Calculated properties

Ge3SO6 [Cmcm, #63]; DFT (LDA); volume per atom 14.1 Å^3/atom
Al2O3 [R-3, #148], [0001] axis strained uniaxially by -1%; DFT-PBEsol; ⟨ε_⊥⟩ 0.133 %
CdZnSe2 [P3m1, #156], at a pressure of 6 GPa; DFT-PBE; CBM effective mass 0.09 m0
Bi2O2Te [I4/mmm, #139]; DFT-PBEsol; DOS within ~0.2 eV of E_F 0.046 states/eV per atom; Hill shear modulus 38.35 GPa; polycrystalline Young's modulus (Hill) 99.32 GPa; elastic constant C11 146.8 GPa; elastic constant C12 74.69 GPa; elastic constant C13 50.08 GPa
InAl2N3 [I-4m2, #119]; GW (G0W0 from PBE); computed E_g (direct) 2.921 eV
IrCoNiSi6 [I4mm, #107]; DFT-PBE; DOS within ~0.2 eV of E_F 0.279 states/eV per atom
FeCoNi [I4mm, #107], -1% biaxial strain parallel to (100); SevenNet-0 (machine-learned potential); volume per atom 10.7 Å^3/atom
TbAl4 [Imma, #74]; DFT-PBEsol; DOS within ~0.2 eV of E_F 1.630 states/eV per atom; spin polarization near E_F -81.67 %; largest local spin magnetic moment μ_spin 5.903 μB
Ta2Nb4S15 [Cm, #8]; DFT-r2SCAN; D_calc 4.147 g cm⁻³; mean NN distance 2.388 Å; cell parameter a 15.38 Å; b 8.553 Å; c 8.578 Å; conventional-cell β 120.4 °
BaTiO3 [I4/m, #87], -2% biaxial strain parallel to (001); AM05 (remark: doubtful); CBM effective mass 2.36 m0; vs experimental value: unstrained BaTiO3 (phase not stated): electron mass = 10 m_e (smallest effective mass, slightly oxygen-deficient)
InAl3P2As2 [R3m, #160], -1.5% biaxial strain parallel to (0001); DFT-PBE; hole effective mass (harmonic mean over directions) 0.286 m0
NbWTi2Se8 [P3m1, #156], at a pressure of 6 GPa; GFN1-xTB (tight binding); volume per atom 16.9 Å^3/atom
Ag3Pd3Sn2 [P-6m2]; DFT-PBEsol; heat of formation -0.27 eV/atom
GeO, sheet; SevenNet-0 (machine-learned potential); highest Γ-point phonon frequency of the simulation cell 521.8 cm^-1
SnGeSe4 [C2, #5]; DFT-r2SCAN (remark: doubtful: it includes the strain energy of another functional's geometry); heat of formation -0.26 eV/atom
CdZnO2 [P3m1, #156], -0.75% biaxial strain parallel to (0001); revPBE; volume per atom 14.9 Å^3/atom